## initially bare InP(110), after adsorbing 16.3 Br per nm², 1.47 nm² cell
r2SCAN+rVV10 results
remark: a lower structure may exist; a rebuilt layer, which a real surface needn't reach; from a provisional projection
average P-In back-bond ICOHP before surface modification (bonds that stay intact, surface P that receives 1 added Br): -4.34 eV
post-modification mean ICOHP of surviving back bonds to In at surface P bonded to 1 added Br: -4.33 eV